Simulation summary

Within r²SCAN, a (001) slab of orthorhombic CaLaSi2 [#63] (thickness t = 9.8 Å) is found to have a work function Φ of 3.74 eV. Within GGA-PBEsol, the (110) surface of Heusler TiCo2Sn [Fm-3m] (4.2 Å film) is found to have a work function Φ of 4.17 eV. Within DFT-LDA, a sheet of Ga2S2Te [R-3m] (2 layers) is found to have a work function Φ of 5.53 eV. Within GGA-PBEsol, a (010) slab of orthorhombic TaNiP [#62] (thickness t = 5.3 Å) is found to have a work function Φ of 4.62 eV. Within rVV10, a free-standing 2D crystal of hexagonal SnZnS2 [#186] (layer count 2) (remark: doubtful) is found to have a work function Φ of 3.36 eV. Within GGA-PBEsol, a (10-10) slab of hexagonal Zr3PtCu2Al3 [#189] (thickness t = 11.4 Å) is found to have a work function Φ of 3.43 eV. A (100) slab of tetragonal dizirconium silicide (Zr2Si) [#139] (thickness t = 7.7 Å) was studied in DFT-LDA, where its work function Φ equals 3.78 eV. A (100) slab of tetragonal MgIrZn2 [#119] (thickness t = 5.6 Å) was studied in DFT-LDA, where its work function Φ equals 3.96 eV. A (001)-oriented film of ZrTi3Nb3 (~15 Å thick, indexed on the ordered crystal's axes, outermost Zr replaced by Ta) was studied in HSE12s, where its work function Φ equals 3.67 eV. A (110) slab of orthorhombic ordered W0.75Mo0.25N [#31] (thickness t = 8.1 Å) was studied in HISS, where its work function Φ equals 3.86 eV. Within MS0, a (11-20) slab of trigonal La3Bi2Te [#164] (thickness t = 9.2 Å) is found to have a work function Φ of 3.16 eV. A (100) slab of tetragonal MoCr4 [#87] (thickness t = 6.5 Å) was studied in MS0, where its work function Φ equals 4.40 eV.